Calculated properties

Calculations on the gas-phase ligand exchange Ti(N(CH3)2)3Cp + Al(CH3)3 → Ti(N(CH3)2)2(CH3)Cp + Al(N(CH3)2)(CH3)2 with ωB97X-D3(BJ) yield a length of the first reactant's titanium–nitrogen bond undergoing reaction of 1.91 Å, a Ti–N Mayer bond order in the first reactant (reacting bond) of 1.00, a Hirshfeld charge of Ti in the first reactant of 0.44 e, a length of the reacting Al–C bond in the second reactant of 1.96 Å, a Mayer bond order in reactant 2 of the Al–C bond involved in the reaction of 1.05 and a Hirshfeld charge on Al in the second reactant of 0.59 e. Calculations on gas-phase protolytic ligand exchange between Ti(CH3)Cl3 and (CH3)3CNH2 forming Ti((CH3)3CNH)(CH3)Cl2 and HCl with ωB97X-D3(BJ) yield a d(Ti–N) of the new bond in the first product of 1.84 Å, a Mayer bond order between the newly bonded Ti and N atoms in the first product of 1.21, a Hirshfeld stockholder charge on the first product's titanium atom of 0.47 e, a r_H–Cl (new bond in product 2) of 1.28 Å and a H-Cl Mayer BO (bond formed, product 2) of 0.99. With B3LYP-D4/C-PCM, we obtain for the first intermediate in the aqueous cleavage of the Ti-N bond of TiF3-NH2 (a cluster model of the oxidised surface of a nitride of Ti) by H3PO4 (3 further explicit waters, etchant at 1 mol/L, a path on which the metal first binds the new group; at this point: with the bond whole and a new group other than water on the metal) a Ti–N_LG distance (LG: leaving group) of 2.185 Å. With B3LYP-D4/C-PCM, we obtain for the third transition state in the aqueous cleavage of the Ti-N bond of TiF3-NHTi(OH)3 (a cluster model of the oxidised surface of a nitride of Ti) by HO2⁻ (keeping its O-O bond) (3 further explicit waters, etchant at 1 mol/L, a path on which the metal first binds the new group; at this point: 2 H transfers) a Ti–N_LG distance (LG: leaving group) of 2.096 Å and an imaginary frequency magnitude of 522 cm^-1.